Simulation summary

Q: What does r2SCAN meta-GGA give for W7Mo (space group Im-3m)?
A: The real dielectric function ε$_1$(633 nm) is 5.7 and the Im(ε) at 633 nm is 26.

Q: What does HSE06 hybrid DFT give for VLi$_2$I$_4$ (space group Cmmm)?
A: The largest sphere-integrated V moment magnitude is 2.71 μB.

Task: estimate the r2SCAN with spin–orbit coupling result for C$_9$H$_8$OS (space group P2$_1$2$_1$2$_1$).
Answer: valence-band spin splitting 0.00 meV and spin-orbit-induced spin splitting in the conduction band 0.00 meV

Task: estimate the r2SCAN meta-GGA result for SnInAu$_2$ (space group Pmmn).
Answer: interband ε$_2$ at 0.5 eV 89, interband ε$_2$ at 0.75 eV 55, interband ε$_2$ at 1 eV 47, interband ε$_2$ at 1.25 eV 45, interband ε$_2$ at 1.5 eV 42 and interband ε$_2$ at 2 eV 25

Task: estimate the r2SCAN meta-GGA result for AgGd$_3$O$_6$ (space group P-1).
Answer: d$_{NN}$(Ag–O) 2.00 Å and d$_{NN}$(Gd–O) 2.25 Å

Q: What does r2SCAN+rVV10 give for Ra$_3$PoSe$_2$ (space group P-3m1)?
A: The energy above the ground-state hull is 17 meV atom⁻¹, the cohesion energy is 4.21 eV/atom, the crystal density is 6.80 g/cc and the formation energy with SOC is -2.040 eV/atom.

Task: estimate the r2SCAN meta-GGA result for SnIr$_2$BaSb (space group P2$_1$/m).
Answer: V/N 23.3 A^3/atom

Q: What does r2SCAN meta-GGA give for Co2Ga2Sn (space group P-3m1)?
A: The electric field gradient V$_{zz}$ at Co is -1.47 ×10²¹ V/m², the EFG asymmetry parameter η at the Co site is 0.52, the absolute value of eQV_zz/h at the cobalt nucleus is 15.0 MHz, the highest nuclear quadrupole resonance frequency of cobalt is 3.12 MHz, the electric field gradient V$_{zz}$ at Ga is -9.26 ×10²¹ V/m² and the EFG asymmetry parameter η at the Ga site is 0.02.

Q: What does r2SCAN+U give for ZrMn$_2$Sr$_3$O$_9$ (space group P-3m1)?
A: The V/N is 11.9 A^3/atom.

Task: estimate the r2SCAN+rVV10 result for Cr$_2$GeVTe$_6$ (space group R3).
Answer: volume dependence of the magnetic moment, ∂ln m/∂ln V 0.72 and bulk modulus B 57.6 GPa

Task: estimate the r2SCAN+rVV10 result for Tl3CeSb2Te6 (space group C2/m).
Answer: DOS-weighted average of E − E$_{VBM}$ over occupied Te 5p states -2.40 eV

Task: estimate the r2SCAN+rVV10 shifted to the HSE06 gap result for Hg$_3$SbBr$_3$ (space group Pm).
Answer: refractive index n (λ → ∞) 2.72, high-frequency dielectric constant ε$_∞$ 7.38, refractive index n (λ = 589 nm) 2.80, zero-frequency electronic birefringence Δn(0) 0.509, optical birefringence at 589 nm 0.538 and energy at which direct absorption first reaches 1 per micrometre 1.14 eV

Q: What does r2SCAN meta-GGA give for mullite-type Ga$_4$Bi$_2$O$_9$?
A: The stiffness coefficient c$_{11}$ is 144 GPa, the stiffness coefficient c$_{12}$ is 77.5 GPa, the stiffness coefficient c$_{13}$ is 60.4 GPa, the stiffness coefficient c$_{22}$ is 164 GPa, the stiffness coefficient c$_{23}$ is 70.2 GPa and the stiffness coefficient c$_{33}$ is 221 GPa.

Q: What does r2SCAN meta-GGA give for Li2CaYF8 (space group I-4)?
A: The d$_{NN}$(Li–F) is 1.87 Å, the d$_{NN}$(Y–F) is 2.25 Å and the d$_{NN}$(Ca–F) is 2.33 Å.

Task: estimate the r2SCAN meta-GGA result for Mg$_2$BaF$_8$ (space group C2/m).
Answer: d$_{NN}$(F–F) 1.42 Å, d$_{NN}$(Mg–F) 1.97 Å and d$_{NN}$(Ba–F) 2.79 Å

Task: estimate the r2SCAN meta-GGA result for PdFe$_4$Zr (space group F-43m).
Answer: net magnetization 1.60 Bohr magnetons per atom

Q: What does r2SCAN meta-GGA give for GaPtLa (space group Pnma)?
A: The K$_0$ is 100 GPa.

Q: What does r2SCAN meta-GGA give for Y$_7$SiSe$_5$ (space group Cmcm)?
A: The D(E$_F$) is 0.48 per eV per atom.

Task: estimate the r2SCAN meta-GGA result for AlRu$_6$Ta$_5$ (space group Immm).
Answer: electric field gradient V$_{zz}$ at Al -0.60 ×10²¹ V/m², EFG asymmetry parameter η at the Al site 0.31, absolute value of eQV_zz/h at the aluminum nucleus 2.12 MHz and highest nuclear quadrupole resonance frequency of aluminum 0.623 MHz

In the lab, Ba3Si6O12N2 (P-3) shows an optical gap of 5.25 eV (powder, Tauc plot with exponent 1/2, diffuse reflectance).
Task: estimate the GW (G0W0@r2SCAN) result for Ba3Si6O12N2 (space group P-3).
Answer: calculated minimum direct band gap 7.83 eV, Z$_{VBM}$ 0.80, QP renormalization factor Z$_{CBM}$ 0.86, calculated E$_g$ (with SOC) 7.57 eV and calculated min. direct gap (incl. SOC) 7.83 eV

Q: What does r2SCAN meta-GGA give for Cu$_2$SiSe$_2$S (space group Cmc2$_1$)?
A: The DOS-weighted average of E − E$_{VBM}$ over occupied S 3p states is -5.47 eV.

Task: estimate the r2SCAN meta-GGA result for Ir$_2$Ni$_5$Cr (space group Pbam).
Answer: net magnetization 0.43 Bohr magnetons per atom

Q: What does r2SCAN meta-GGA give for TiIr$_2$Ge (space group I4/mmm)?
A: The reflectivity (450 nm) is 54 %, the reflectivity (550 nm) is 51 %, the reflectivity (633 nm) is 51 % and the reflectivity (650 nm) is 51 %.

Measurements on CrSi2 (P6222) find an electronic permittivity of 30. Measurements on CrSi2 (P6222) find a refractive index of 2.458 (at 400 nm, polycrystalline film).
Task: estimate the r2SCAN shifted to the HSE06 gap result for C40 CrSi2 (space group P6222).
Answer: refractive index n (λ → ∞) 4.54, high-frequency dielectric constant ε$_∞$ 20.6, refractive index n (λ = 589 nm) 5.85, zero-frequency electronic birefringence Δn(0) 0.279, optical birefringence at 589 nm 1.545 and energy at which direct absorption first reaches 1 per micrometre 1.73 eV

Task: estimate the r2SCAN meta-GGA result for Ta$_8$O$_{45}$S$_8$ (space group R-3).
Answer: total spin mag. moment incl. SO coupling 2.00 μB per formula unit

Q: What does r2SCAN+rVV10 give for BiAgSr$_2$ (space group P4/mmm)?
A: The average Bader charge of Sr is 1.33 e, the average Bader charge of Ag is -1.06 e and the average Bader charge of Bi is -1.61 e.

Task: estimate the r2SCAN+U result for Na2CuFeO4 (space group P2/m).
Answer: average Bader charge of Na 0.86 e, average Bader charge of Cu 1.37 e, average Bader charge of Fe 1.88 e and average Bader charge of O -1.24 e

Q: What does HSE06 hybrid DFT give for VAcCsS$_4$ (space group P2$_1$/m)?
A: The calculated energy gap is 1.90 eV.

Task: estimate the r2SCAN+U+rVV10 result for AsBr₁₂Cu₅ (space group C2/m, No. 12).
Answer: d$_{NN}$(Cu–Br) 2.44 Å and d$_{NN}$(As–Br) 2.62 Å

Q: What does r2SCAN+U give for CoNa₃O₃ (space group P1̄, No. 2)?
A: The stiffness coefficient c$_{24}$ is 0.9 GPa, the stiffness coefficient c$_{25}$ is -1.6 GPa, the stiffness coefficient c$_{26}$ is -1.9 GPa, the stiffness coefficient c$_{34}$ is 4.0 GPa, the stiffness coefficient c$_{35}$ is -2.5 GPa and the stiffness coefficient c$_{36}$ is -6.0 GPa.

Task: estimate the r2SCAN+rVV10 result for La$_6$SeS$_5$ (space group C2/m).
Answer: N_5d(E$_F$) of La in states/(eV·La atom) 0.82, N_4f(E$_F$) of La in states/(eV·La atom) 0.20, N_4p(E$_F$) of Se in states/(eV·Se atom) 0.070 and N_3p(E$_F$) of S in states/(eV·S atom) 0.064

Q: What does r2SCAN meta-GGA give for ZnAgSrF$_6$ (space group C2/c)?
A: The electric field gradient V$_{zz}$ at Zn is 3.43 ×10²¹ V/m², the EFG asymmetry parameter η at the Zn site is 0.26, the absolute value of eQV_zz/h at the zinc nucleus is 10.1 MHz and the highest nuclear quadrupole resonance frequency of zinc is 2.99 MHz.